When CuCl in #205 is calculated with r²SCAN+rVV10, the modulus of rigidity is 20 GPa and the Young's modulus E is 56 GPa. When CuCl (F-43m) is measured, the shear modulus is 8.9 GPa and the Young's modulus is 24.8 GPa.

We ran r²SCAN on Na2LiCoO4 in P-1 and found that its mass per unit volume is 3.77 g/cm³, its formation energy with respect to competing phases is 46 meV/atom and its cohesive energy is 3.95 eV atom⁻¹.